Calculated properties

When the band of the Si-O stretch of OH bonded to Hf and Si (mixed with the motion of the slab's own bonds; one mode per cell) at the reacting site after the step O-H* + HfCl4 → O-HfCl3* + HCl on α-cristobalite SiO₂(101) slab bearing 4.9 single silanols (≡Si-OH) per square nanometer of surface (1.6 nm² cell) is calculated with DFT (PBEsol) (remark: such values missed their lab check in r2SCAN+rVV10; the product may have lower forms; less sure, as it couples to atoms that were held), the band position (harmonic approximation) is 807 1/cm.
We ran DFT (PBEsol) on the band of the Si-H stretch of SiH bonded to three Si (one mode per cell) at the reacting site before the step H* + H* → H2(g) (at neighbouring atoms of two dimers in one row (Si-H and Ge-H)) on otherwise clean Si(001)-2×1 (2.4 nm² cell) and found that its band position (harmonic approximation) is 2098 1/cm.
When a pair made of N-site C and Si-site C in β-Si₃N₄ (P6₃/m, No. 176) (charge 0, Cs symmetry, local vibrational mode: the 3rd highest of 3, in a phonon gap) is calculated with RPBE at r2SCAN's lattice (remark: its lab check passed, but had no case like this; may lie within the host's longitudinal optical band), the harmonic wavenumber ν̃ is 754 1/cm.
When the band of the N-H stretch of hydrogen-bonded NH bonded to Al and Hf (one mode per cell) at the reacting site after the step N-H* + HfCl4 → N-HfCl3* + HCl on AlN(101̄0) with all Al on-top sites singly occupied by NH₂ and all N on-top sites by H (0.9 nm² cell) is calculated with DFT (PBEsol) (remark: the product may have lower forms), the band position (harmonic approximation) is 2995 1/cm.
We ran HSE06 at r2SCAN's lattice on C on Al's site next to Zn on Al's site in alpha-Al2O3 (R-3c) (charge +2, C1 symmetry, local vibrational mode: the 3rd highest of 3, mostly of atoms other than the defect's C) (remark: its lab check passed, but had no case like this) and found that its harmonic wavenumber ν̃ is 1083 1/cm.
We ran RPBE at r2SCAN's lattice on a pair made of O-site N and Hf-site Si in m-HfO₂ (charge +3, at a 3-fold site of O, C1 symmetry, local vibrational mode: the only one) (remark: its lab check passed, but had no case like this) and found that its harmonic wavenumber ν̃ is 985 1/cm.
We ran DFT (PBEsol) on the band of the umbrella of CH3 bonded to Si (one mode per cell) at the reacting site after the step SiH3CH3(g) → SiH2CH3* + H* (at two bonded surface atoms (bare Ge and bare Ge)) on otherwise H-covered Ge(110) (1.4 nm² cell) (remark: the product may have lower forms) and found that its band position (harmonic approximation) is 1204 1/cm.
When O-site C in bixbyite In₂O₃ (Ia3̄, No. 206) (charge +2, C1 symmetry, local vibrational mode: the 3rd highest of 3) is calculated with DFT (r2SCAN) (remark: its lab check passed, but had no case like this), the harmonic wavenumber ν̃ is 841 1/cm and the harmonic frequency with ¹³C substituted for ¹²C at the defect C atom is 835 1/cm.
We ran r2SCAN+rVV10 on the band of the bend of GeH bonded to Ge and two Si (2 modes per cell) at the reacting site before the step Si-H* + Hf(NMe2)4 → Si-Hf(NMe2)3* + HNMe2 on hydrogen-terminated Si₀.₅Ge₀.₅(100) (2×1 reconstruction, one hydrogen atom at each end of every dimer) (1.2 nm² cell) (remark: one random arrangement of the alloy) and found that its harmonic vibrational frequency (intensity-weighted average) is 565 1/cm and its harmonic vibrational frequency upon H-to-D isotopic substitution is 405 1/cm.
When a pair made of O-site C and Ga-site Zn in monoclinic Ga₂O₃ (charge +3, at a 4-fold site of Ga and a 3-fold site of O, C1 symmetry, local vibrational mode: the 2nd highest of 3) is calculated with DFT (r2SCAN) (remark: its lab check passed, but had no case like this), the harmonic wavenumber ν̃ is 1368 1/cm and the harmonic frequency with ¹³C substituted for ¹²C at the defect C atom is 1329 1/cm.
We ran DFT (r2SCAN) on Zn on Ga's site next to interstitial H in wurtzite GaN (P63mc) (charge 0, C3v symmetry, local vibrational mode: the 2nd highest of 3, 2-fold degenerate) (remark: may lie within the host's longitudinal optical band) and found that its harmonic wavenumber ν̃ is 753 1/cm.
We ran ωB97X-D3(BJ) on gaseous B(NH2) (name: amidoboron) and found that its harmonic frequency 1 of 6 (lowest to highest) is 437 1/cm, its harmonic frequency 2 of 6 (lowest to highest) is 619 1/cm, its harmonic frequency 3 of 6 (lowest to highest) is 1279 1/cm, its harmonic frequency 4 of 6 (lowest to highest) is 1577 1/cm, its harmonic frequency 5 of 6 (lowest to highest) is 3569 1/cm and its harmonic frequency 6 of 6 (lowest to highest) is 3673 1/cm.
We ran RPBE at r2SCAN's lattice on a pair made of Zn-site Cu and H in an interstitial position in ZnO (charge +1, Cs symmetry, local vibrational mode: the highest of 4, mainly a stretch of O-H) and found that its harmonic wavenumber ν̃ is 3458 1/cm.
We ran ωB97X-D3(BJ) on gaseous AlOBr (name: bromooxoaluminium) and found that its harmonic frequency 1 of 4 (lowest to highest) is 177 1/cm, its harmonic frequency 2 of 4 (lowest to highest) is 177 1/cm, its harmonic frequency 3 of 4 (lowest to highest) is 392 1/cm and its harmonic frequency 4 of 4 (lowest to highest) is 1144 1/cm.
We ran ωB97X-D3(BJ) on gaseous IrO2Br⁺ (doublet, cation of: bromodioxoiridium) and found that its harmonic frequency 1 of 6 (lowest to highest) is 148 1/cm, its harmonic frequency 2 of 6 (lowest to highest) is 185 1/cm, its harmonic frequency 3 of 6 (lowest to highest) is 273 1/cm, its harmonic frequency 4 of 6 (lowest to highest) is 340 1/cm, its harmonic frequency 5 of 6 (lowest to highest) is 1019 1/cm and its harmonic frequency 6 of 6 (lowest to highest) is 1124 1/cm.
We ran ωB97X-D3(BJ) on gaseous Ta(O)H⁻ (doublet, anion of: hydridooxotantalum) and found that its harmonic frequency 1 of 3 (lowest to highest) is 476 1/cm, its harmonic frequency 2 of 3 (lowest to highest) is 967 1/cm and its harmonic frequency 3 of 3 (lowest to highest) is 1595 1/cm.